a supported Sn_3 cluster on W(110) with a half-monolayer (2×1) adlayer of O in 3-fold hollows (lowest-energy structure lying parallel to the surface) was studied in r2SCAN+rVV10, where its shortest Sn-Sn bond length in the cluster equals 2.98 angstrom, its shortest adsorbate–O(surface) distance equals 2.39 angstrom, its Q$_{Bader}$ of the cluster equals 0.95 e, its net Hirshfeld spin moment of the cluster equals 0.0 Bohr magnetons and its adhesion energy relative to the free cluster frozen in its supported geometry (positive = bound) equals 6.74 eV.
a supported Sn_2 cluster on NH$_{2}$- and NH-covered β-Si$_{3}$N$_{4}$(10$\bar{1}$0) (4.5 and 4.5 per nm², respectively) (lowest-energy structure lying parallel to the surface) was studied in r2SCAN+rVV10 (remark: may include a change of the surface itself), where its shortest Sn-Sn bond length in the cluster equals 2.75 angstrom, its shortest adsorbate–N(surface) distance equals 2.38 angstrom, its Q$_{Bader}$ of the cluster equals -0.07 e, its net Hirshfeld spin moment of the cluster equals 0.0 Bohr magnetons and its adhesion energy relative to the free cluster frozen in its supported geometry (positive = bound) equals 1.62 eV.
Within r2SCAN+rVV10, Sn6 supported on trimethylsilylated α-cristobalite SiO$_{2}$(101) with OSiMe3 and OH surface densities of 2.4 and 2.4 nm⁻², respectively (lowest-energy structure lying parallel to the surface) (remark: the flat form isn't level) is found to have a shortest Sn-Sn bond length in the cluster of 2.72 angstrom, a shortest adsorbate–H(surface) distance of 3.16 angstrom, a Q$_{Bader}$ of the cluster of 0.12 e, a net Hirshfeld spin moment of the cluster of 0.0 Bohr magnetons and an adhesion energy relative to the free cluster frozen in its supported geometry (positive = bound) of 0.59 eV.
a 4-atom Sn cluster on bare WC(0001), ending in W (lowest heaped or upright form) was studied in r2SCAN+rVV10, where its shortest Sn-Sn bond length in the cluster equals 2.89 angstrom, its shortest adsorbate–W(surface) distance equals 2.65 angstrom, its Q$_{Bader}$ of the cluster equals -0.24 e, its net Hirshfeld spin moment of the cluster equals 0.0 Bohr magnetons and its adhesion energy relative to the free cluster frozen in its supported geometry (positive = bound) equals 9.06 eV.